Simulation summary

We ran HSEsol on monoclinic Ti₃NbSi₄ (Pm) and found that its computed band gap is 0.00 eV.